DFT results

A free-standing 2D crystal of ScSbSeTe$_{2}$ was studied in HSEsol (remark: doubtful), where its electron affinity equals 5.04 eV. A free-standing 2D crystal of Sn$_{2}$PtS$_{2}$Se$_{4}$ was studied in PBEsol, where its electron affinity equals 4.71 eV. Within PBE, a free-standing 2D crystal of ordered MoS$_{1.5}$Se$_{0.5}$ (remark: doubtful) is found to have an electron affinity of 4.40 eV. Within rSCAN, a sheet of InTe is found to have an electron affinity of 3.88 eV. Within PW91, a free-standing 2D crystal of ordered WTe$_{1.5}$S$_{0.5}$ (remark: doubtful) is found to have an electron affinity of 3.52 eV. Within r2SCAN+rVV10, a free-standing 2D crystal of HgGeS$_{2}$ (on the lattice of HgGeSe2) (remark: doubtful) is found to have an electron affinity of 5.50 eV. Within LDA, a sheet of AsP is found to have an electron affinity of 4.04 eV. Within PBE, a sheet of Pb3GeSSe2Te (remark: doubtful) is found to have an electron affinity of 3.49 eV. A sheet of WMo3O12 (+2% uniaxial strain in its plane, at right angles to a shortest lattice vector, other dimensions held) was studied in HSEsol (remark: doubtful), where its electron affinity equals 8.03 eV. A free-standing 2D crystal of ordered Sn$_{0.5}$Ge$_{0.5}$S$_{2}$ (-1% uniaxial strain in its plane, at right angles to a shortest lattice vector) was studied in MS2, where its electron affinity equals 5.53 eV. A sheet of Al5Ga3Te4Se4 (-1.6% biaxial strain in its plane) was studied in HSE06@PBE (remark: doubtful), where its electron affinity equals 3.47 eV. Within optB88-vdW, a free-standing 2D crystal of ordered In$_{0.5}$Ga$_{0.5}$Se (remark: doubtful) is found to have an electron affinity of 4.62 eV.